Calculated properties

monoclinic CdZnSi2Sb2P2 (C2, no. 5) was studied in HSE06, where its E_mix (ref. CdZnSi2P4 and CdZnSi2Sb4, both I-4) equals 67.04 meV/atom and its mh* (harmonic average over directions) equals 0.207 m_e.